Simulation summary

According to r²SCAN+U, La₂FeO₅ (lanthanum iron oxide) [Pnma] has an E_f of -2.91 eV/atom.

According to r²SCAN, Cr4RhIr [F-43m] has a theoretical band gap including spin-orbit coupling of 0.00 eV.